Calculated properties

MS0 run on TaN [I41md], (110) surface, 13.3 Å film finished: calculated energy band gap = 0.5 eV [measured: bulk TaN (ε, hexagonal B35): band gap = 0 eV (a metal, no gap)]
HSE06 run on hexagonal Mg3La3Au2In [P-62m] finished: calculated energy band gap = 0.0 eV